First-principles data

crystal  symmetry  system  method  remark  result
lanthanum-doped HfO2 in the polar Pca2_1 phase, La on 12.5% of cation sites with compensating V_O on 3.12% of O sites  -  epitaxially strained to the (001) plane of the polar phase at -2% biaxial strain, in its own lowest-energy orientation, single Hf28La4O62 SQS  r2SCAN+rVV10  -  volume per cation site 34.23 Å³; mean in-plane stress (positive if tensile) -2.8 GPa
TaC  Fm-3m  free-standing 2.23 nm thick (100) film, 10 atomic layers, 300 K, current along [011]  r2SCAN  not checked against measurements  ballistic conductance per width (Fermi level shifted by -0.2 eV) 27.2 G₀/nm; ballistic conductance per width (Fermi level shifted by -0.1 eV) 28.2 G₀/nm; ballistic conductance per width (Fermi level shifted by +0.1 eV) 29.8 G₀/nm; ballistic conductance per width (Fermi level shifted by +0.2 eV) 33.7 G₀/nm
alpha-TeO2  P4_12_12  rhodium on the tellurium site (Rh_Te), chemical potentials referenced to the elemental phases  r2SCAN with HSE06 band edges  not checked against measurements  formation energy with Fermi level in mid gap 2.21 eV; most stable charge with Fermi level in mid gap -1 e
monoclinic ZrO2  -  carbon–silicon complex (C_O–Si_Zr), lowest-energy configuration for each charge state  DD-r2SCAN  the supercell may bias an open shell's anisotropy; not checked against measurements  slope of the formation energy with tensile biaxial strain in the (001) plane (charge +3, Fermi level at the valence band top) -27 meV/%; slope of the formation energy with tensile strain under uniaxial stress along [100] (charge +3, Fermi level at the valence band top) -6 meV/%
F-terminated Ge(100)-(2×1), one F per dimer atom  -  etch step (*Ge)2GeF2 + Br(g) → (*Ge)GeBrF2 + *Ge• (Br• breaking the Ge-Ge back bond; once the site has reacted with 1 F2), 1.28 nm^2 surface supercell  r2SCAN+rVV10  not checked against measurements; without the halogen atom's spin-orbit coupling  reaction energy (from the separated reactants to the product, at the best site found) -1.43 eV
cyclo[CH(O)CHCH2CH2CHCH](ads) + O(ads) → cyclo[CH(O)CHCHCH2CHCH](ads) + OH(ads) on Ir(100)  -  -  rev-vdW-DF2  -  C-H distance in the transition state (breaking bond) 1.38 Å; H-O distance in the transition state (forming bond) 1.17 Å; magnitude of the transition state's imaginary frequency (rigid slab) 1223 cm-1; net Bader charge on the adsorbate in the transition state -1.04 e; zero-point correction to the forward barrier -0.19 eV
Si(100)-(2×1), with one OH and one H on each dimer, and every OH on the same side of the row  -  band of the antisymmetric Hf-Cl stretch of Cl bonded to Hf (one mode per cell) at the reacting site after the step O-H* + O-HfCl3* → (O)2HfCl2* + HCl (earlier: HfCl4 binds at O-H and loses Cl as HCl), 1.2 nm² cell  PBEsol  the product may have lower forms  mean length of the stretching bonds 2.326 Å
In-Ga-Zn oxide (amorphous, 5:1:3 metal atomic ratio)  -  O atom (bonded to 2 In and 2 Zn; 2.90 Å from the defect) at an O vacancy with one H 2.5 Å away (charge -1; as H on metal; the missing O was bonded to 2 In, 1 Ga and 1 Zn; the metals nearest to the vacant site are In at 1.8 Å, In at 1.9 Å, In at 2.7 Å, In at 3.3 Å and Ga at 3.6 Å)  r2SCAN  such values missed their lab check; a learned potential made the glass; it may ionize in a larger cell; metals trap two of the electrons, and in HSE06 such forms are almost never as stable as charge +1  quadrupole coupling C_Q of ¹⁷O -1.83 MHz; field-gradient asymmetry η 0.89
amorphous Ta2O5 with a surface OH concentration of 4.7 per nm²  -  reaction O-HfCl3* + H2O → O-HfCl2(OH)* + HCl (co-reactant's ligand exchange; following O-H* + HfCl4 → O-HfCl3* + HCl; the grafted Hf is bonded to two O and one OH of the surface), periodic surface cell, 1.27 nm²  HSE06-D3(BJ)//r2SCAN+rVV10  r2SCAN+rVV10 missed its lab check on barriers; a lower path may exist; one patch of a glass that a learned potential made; other bonds change too; the barrier may be largely the molecule's release from another site  activation barrier (largest rise from a minimum to a saddle) 0.85 eV; transition-state energy (relative to the separated reactants) -0.03 eV
La,V-codoped polar orthorhombic HfO2 (Pca2₁) with 6.25% La and 6.25% V on the cation sites  -  stress-free, single Hf28La2V2O64 special quasirandom structure, collective polarization reversal through the nonpolar tetragonal intermediate  r2SCAN  the same calculation in r2SCAN+rVV10 missed its lab check; the tetragonal structure is distorted; real films switch at far lower fields  intrinsic coercive field from the path's steepest slope (forward) 6.6 MV/cm; intrinsic coercive field from the path's steepest slope (backward) 15.8 MV/cm
hydroxyl-covered monoclinic HfO2(001) with 7.6 bridged OH groups per nm²  -  band of the antisymmetric Hf-O stretch of O bonded to three Hf (the highest in wavenumber of 3 such; one mode per cell) at the reacting site before the step O-H* + (O)2HfCl2* → (O)3HfCl* + HCl (earlier: HfCl4 binds at O-H and loses Cl as HCl, then the grafted group loses Cl as HCl to another O-H; one surface proton had also moved), supercell cross-section 1.1 nm²  PBEsol  not checked against measurements  infrared intensity (per cell, field normal to the surface) 84 km/mol
O vacancy with added H and OH near the interface of SiO2 on the polar faces of 4H-SiC  -  0.9 Å into the amorphous SiO2 from interface 1, the Si face (0001) of 4H-SiC against SiO2  r2SCAN  one site in one model; this method missed its lab check  O-H bond length (charge state +1) 1.009 Å; harmonic O-H stretch wavenumber (charge state +1) 2920 cm-1; harmonic O-D stretch wavenumber (charge state +1) 2126 cm-1